DFT results

* Pnma Pt2Ge3(100) on Pbcn W2C(101): r2SCAN+rVV10 work of separation 3.98 J/m², shortest distance across 2.18 Å, contact potential 0.36 eV
* P6$_3$/mmc Mo$_2$GaC (0001) on a P$\bar{3}$m1 CaMg$_2$Sb$_2$ (0001) substrate: r2SCAN+rVV10 shortest distance across 2.70 Å, interface dipole 1.85 eV